First-principles data

| Crystal | Symmetry | Case | Functional | Typical As–As NN distance [angstrom] | Typical separation of As from its nearest Al neighbour [angstrom] | Typical Al–Al NN distance [angstrom] |
|---|---|---|---|---|---|---|
| cubic Al | Fm-3m | randomly distributed substitutional As on Al sites, 12.0 per 100 lattice sites | PBEsol | 3.23 | 2.69 | 2.80 |